{"formula": "MgFeF4", "sg": "C2/c", "case": "O substituting for F (next to 1 Fe and 2 Mg), 1 in 16", "xc": "mTASK", "net spin moment of the cell [μB]": 17, "largest spin moment on one atom [μB]": 4.103}
{"formula": "L12 Rh₃Sc", "case": "(3 1 1) facet, 3.5 Å thick layer", "xc": "DFT-r2SCAN", "mean distance to the nearest neighbour [Å]": 2.576, "distance between the film's outermost nuclei [Å]": 2.381, "shortest distance between two atoms [Å]": 2.548}
{"formula": "tavorite VPO₄F", "case": "vanadium-site titanium, site fraction 1/4", "xc": "DFT-HSE06", "remark": "doubtful", "computed widest gap near the Fermi level [eV]": 2.880}
{"formula": "GaIn₇Se₈", "sg": "R3m", "case": "2D sheet, 1-layer", "xc": "PET-MAD-S 1.6+D3(BJ) (machine-learned potential)", "formation energy [eV/atom]": -0.60}
{"formula": "TaPdNiTe3", "sg": "P21/m", "xc": "rVV10", "bulk modulus [GPa]": 38}
{"formula": "Pt₄Rh₄W", "sg": "I4/mmm", "case": "(0 0 1) facet, 3.9 Å thick layer", "xc": "DFT-PBEsol", "surface energy [J/m2]": 2.72}
{"formula": "Ag₂Rh₂Ca₃SrN₂", "sg": "Fmmm", "xc": "DFT-r2SCAN", "density of states within about 0.4 eV of the Fermi level [states/eV per atom]": 0.367, "shear modulus (Hill average) [GPa]": 40.09, "Young's modulus (Hill average) [GPa]": 102.6, "energy of mixing from Ca2RhAgN and Sr2RhAgN in the P4/mmm structure [meV/atom]": 12.51, "Poisson's ratio (Hill average)": 0.280, "longitudinal speed of sound in a polycrystal [km/s]": 4.888}
{"formula": "CrAsTe", "sg": "Pca2₁", "case": "(1 0 0) facet, 6.3 Å thick layer", "xc": "DFT-HSE06", "net magnetic moment [μB/atom]": 1.00}
{"formula": "Mo2Sn2SeS7", "sg": "Pm", "xc": "rev-vdW-DF2", "density of states within about 0.4 eV of the Fermi level [states/eV per atom]": 0.433, "energy of mixing from MoSnS4 and MoSnSe4 in the Pmmn structure [meV/atom]": 1.550}
{"formula": "HgNaCsS₂", "sg": "Cmme", "case": "mercury-site indium, site fraction 1/6", "xc": "r2SCAN+rVV10", "net spin moment of the cell [μB]": 1, "largest spin moment on one atom [μB]": 0.167}
{"formula": "InPS₂Se₂", "sg": "C2", "case": "(1 0 0) facet, 11.8 Å thick layer", "xc": "DFT (LDA)", "ionization energy [eV]": 5.92}
{"formula": "Pb₄SSe₂Te", "sg": "R3m", "case": "(112̄0) facet, 4.3 Å thick layer", "xc": "HSE03", "ionization energy [eV]": 5.10}